We ran SCAN+rVV10 on IrCoTa10 (space group C2/m) and found that its near-Fermi-level density of states (DOS, window half-width ≈ 0.4 eV) is 0.694 states/eV per atom, its spin polarization around the Fermi energy is 5.38 % and its max. atomic spin moment ms is 1.496 Bohr magnetons. When LiKO (space group Cmce) (+1.5% shear, axes [100] and [010]) is calculated with PBEsol (remark: doubtful: the cell may not be fully relaxed), the elastic strain energy is -0.005 meV/atom and the shearing stress (τ) is 0.045 GPa. We ran r²SCAN+SOC on Ti3TaAl2N2 (space group P3m1) and found that its heat of formation is -1.17 eV/atom. We ran PBEsol on BiRuV (space group F-43m) and found that its lowest optical phonon frequency at Γ (imaginary shown as negative) is 167.9 1/cm.